{"formula": "monoclinic Zr₂GaS₄ (zirconium gallium sulfide)", "sg": "P2/m, No. 10", "xc": "DFT-PBEsol", "heat of formation [eV/atom]": -1.34}
{"formula": "tetragonal NaAg₃Cl₃Br", "sg": "P4/mmm, No. 123", "xc": "PET-MAD-S 1.6 (machine-learned potential)", "heat of formation [eV/atom]": -0.97}
{"formula": "monoclinic Cd₂Ge₂AsP₃", "sg": "C2, No. 5", "xc": "DFT-PBEsol", "heat of formation [eV/atom]": -0.09}
{"formula": "CsNa2Sb", "sg": "Fm-3m", "xc": "DFT-PBEsol", "heat of formation [eV/atom]": -0.39}
{"formula": "trigonal HfZrTiO₆ (hafnium zirconium titanium oxide)", "sg": "P3m1, No. 156", "xc": "rVV10", "heat of formation [eV/atom]": -3.21}
{"formula": "rhombohedral Al₆GaN₃As₄", "sg": "R3m, No. 160", "xc": "DFT-PBEsol", "heat of formation [eV/atom]": -0.42}
{"formula": "orthorhombic BePbS₂ (beryllium lead sulfide)", "sg": "Pmc2₁, No. 26", "xc": "DFT (r2SCAN)", "heat of formation [eV/atom]": -0.82}
{"formula": "rhombohedral InGaSe₂ (indium gallium selenide)", "sg": "R3̄m, No. 166", "xc": "PET-OMAD-S (machine-learned potential)", "heat of formation [eV/atom]": -0.41}
{"formula": "Sn2Pb5Si", "sg": "P3m1", "xc": "WC", "remark": "doubtful: it includes the strain energy of another functional's geometry", "heat of formation [eV/atom]": 0.31}
{"formula": "TiRhAl6", "sg": "P4/mmm", "xc": "DFT-PBEsol", "heat of formation [eV/atom]": -0.43}
{"formula": "triclinic Ga₇N₃Sb₂As₂", "sg": "P1, No. 1", "xc": "hybrid DFT (HSE06)", "heat of formation [eV/atom]": -0.13}
{"formula": "monoclinic Ag₂CdSiSSe₃", "sg": "Cm, No. 8", "xc": "SevenNet-0 (machine-learned potential)", "heat of formation [eV/atom]": -0.39}
{"formula": "trigonal AlAsSiSe", "sg": "P3m1, No. 156", "xc": "DFT (LDA)", "heat of formation [eV/atom]": -0.36}
{"formula": "tetragonal Hf-Ag-Sn compound HfAgSn₂", "sg": "P4/mmm, No. 123", "xc": "DFT (r2SCAN)", "heat of formation [eV/atom]": -0.06}
{"formula": "InGaSSe2", "sg": "Cc", "xc": "SevenNet-0+D3(BJ) (machine-learned potential)", "heat of formation [eV/atom]": -0.59}
{"formula": "Hf4Zr2TiCrN4", "sg": "Imm2", "xc": "PET-OMat-S (machine-learned potential)", "heat of formation [eV/atom]": -1.14}
{"formula": "monoclinic Hf-W compound Hf₂W", "sg": "C2/m, No. 12", "xc": "PET-OMat-S (machine-learned potential)", "heat of formation [eV/atom]": 0.08}
{"formula": "cubic Mo-In compound MoIn₄", "sg": "Im3̄m, No. 229", "xc": "DFT-PBEsol", "heat of formation [eV/atom]": 0.03}
{"formula": "hexagonal Ba-Ni-Li compound BaNi₃Li₂", "sg": "P6/mmm, No. 191", "xc": "hybrid DFT (HSE06)", "heat of formation [eV/atom]": 0.10}
{"formula": "CuGeSb", "sg": "P213", "xc": "hybrid DFT (HSE06)", "heat of formation [eV/atom]": 0.22}
{"formula": "monoclinic Cd₂Mg₂HgZnS₆", "sg": "Cm, No. 8", "xc": "hybrid DFT (HSE06)", "heat of formation [eV/atom]": -0.98}
{"formula": "cubic PbZn₃Te₄ (lead zinc telluride)", "sg": "P4̄3m, No. 215", "xc": "DFT-PBEsol", "heat of formation [eV/atom]": -0.24}
{"formula": "orthorhombic In₄SbAs₅", "sg": "Imm2, No. 44", "xc": "rev-vdW-DF2", "remark": "doubtful: it includes the strain energy of another functional's geometry", "heat of formation [eV/atom]": -0.03}
{"formula": "orthorhombic NbTi₃Si₄ (niobium titanium silicide)", "sg": "Pmm2, No. 25", "xc": "DFT (r2SCAN)", "heat of formation [eV/atom]": -0.44}